cubic Mg3CdTe4 (P-43m), As at an interstitial site, chemically ordered alloy by DD-RSH-CAM (remark: a lower state may be missing; the guest may have taken a host atom's site; a further charge may be stable; this method missed its lab check) -> highest stable charge 3 e
a shorted capacitor of polar (Pca21) ZrO2 (001) between Ti-ended TiN(111) electrodes, 8 cation planes thick, rock-salt TiN strained to fit the film, abrupt single-domain model, polarization counted from cubic fluorite, with 1 O removed for each outermost cation at its top interface, polarized toward the top interface, planes counted from the interface that the polarization points away from by r²SCAN+rVV10 (remark: not checked against measurements; the film became distorted at an interface) -> mean cation Bader charge in cation plane 1 2.20 e, mean cation Bader charge in cation plane 2 2.67 e, mean cation Bader charge in cation plane 3 2.68 e, mean cation Bader charge in cation plane 4 2.68 e, mean cation Bader charge in cation plane 5 2.68 e, mean cation Bader charge in cation plane 6 2.66 e
interstitial O near the interface of Al2O3 on cation-terminated In0.5Ga0.5As(001), 0.7 Å into the In0.5Ga0.5As from interface 2, the lower cation-terminated (001) face of In0.5Ga0.5As against Al2O3, bonded to 1 As + 1 In at charge +2, bonded to 1 Al + 1 Ga + 1 In at charge -2 by HISS (remark: one site in one model; one charge is only metastable; the same calculation in HSE06 missed its lab check) -> transition level above valence band of In0.5Ga0.5As (+2/+1) -0.52 eV, transition level above valence band of In0.5Ga0.5As (+1/0) -0.48 eV
reaction Ru(CH2CHCHCH2)(PhEt)* + O* → Ru(CH2CHCCH2)(PhEt)* + OH* on Ru(10-15) precovered with 5.9 O per nm², 1.69 nm² cell, PhEt: ethylbenzene by r²SCAN+rVV10//rev-vdW-DF2 (remark: the same calculation in rev-vdW-DF2 missed its lab check on clean surfaces' barriers; the layer rearranges into a higher form than its reference, and a lower one may exist; the search may have missed a lower arrangement of the layer) -> activation barrier from the separately adsorbed reactants 1.73 eV
Se-site-doped 2H-MoSe2 (P63/mmc) with an atomic ratio F/(Se + F) of 1% (3.2×10²⁰ cm⁻³), bulk van der Waals crystal, ordered neutral dopants, lattice fixed at undoped-host r2SCAN+rVV10 values, m (Cs) site, without spin-orbit coupling by TASK on r²SCAN+rVV10 geometries (remark: not checked against measurements; another form is close in energy, and other methods may prefer it) -> energy of the conduction valley at 0.25 of the way from K to H relative to the band edge (undoped host) 0.033 eV, change on doping in the energy of the conduction valley at 0.25 of the way from K to H relative to the band edge -0.022 eV, depth of the valence valley at K below the valence band edge (undoped host) 0.329 eV, change on doping in the depth of the valence valley at K below the valence band edge 0.002 eV
hydroxylated anatase TiO2(001), with 4.7 terminal OH per nm², recoil ejection of OH from the surface, kick along the outward normal to the group OH as a whole, which has 1 O-Ti bond to the surface and whose O lies 0.75 Å below the highest atom, 1.28 nm² cell at 0 K, one trajectory after a recoil of 5.724 eV by r²SCAN molecular dynamics -> greatest force pulling the OH back 3.45 eV/Å, rise of the OH at the greatest force 0.62 Å, angle of its flight from the normal (as the OH comes clear) 10 degrees, kinetic energy of its lateral motion (as the OH comes clear) 0.01 eV, kinetic energy of its rotation and vibration (as the OH comes clear) 0.07 eV, kinetic energy of the slab (as the OH comes clear) 0.43 eV
diamond-cubic Ge, complex formed by substitutional As and substitutional C, N↑ − N↓ equivalent to 0 μB at q = +1 and 1 μB at q = 0 by r²SCAN (remark: a lower electronic state was found; the pair isn't bound at some charges; such barriers missed their lab check, and real ones can be far lower) -> classical capture barrier from the configuration-coordinate curves (hole capture at charge 0) 0.10 eV
C (Fd-3m), S on C's site next to S on C's site, charge -1, spin 1/2, about Cs symmetry, nucleus: C with 3 C at 1.52 to 1.55 Å and 1 S at 2.10 Å, 2.1 Å from the atom with the most spin by r²SCAN on HSE06 geometries (remark: in a test radical the isotropic part was over 25% off the all-electron value) -> isotropic ¹³C hyperfine coupling a 84.0 MHz, axial ¹³C hyperfine coupling b (A∥ = a + 2b) 12.7 MHz